At the r2SCAN level, ZrPdCuAl [No. 164] shows a L* of 74, a CIELAB red-green coordinate a* of 1, a CIELAB yellow-blue coordinate b* of -3 and a CIELAB chroma C* of 3.

At the r2SCAN+rVV10 level, Ca₃Mg₂Sb₄ [No. 12] shows a L* of 68, a CIELAB red-green coordinate a* of -1, a CIELAB yellow-blue coordinate b* of -6 and a CIELAB chroma C* of 6.

According to r2SCAN, La₂Ni₄Ga₃Sn [No. 115] has a L* of 78, a CIELAB red-green coordinate a* of 2, a CIELAB yellow-blue coordinate b* of 8 and a CIELAB chroma C* of 9.

According to r2SCAN, Fe5Co3 [Im-3m] has a L* of 77, a CIELAB red-green coordinate a* of 2, a CIELAB yellow-blue coordinate b* of -2 and a CIELAB chroma C* of 3.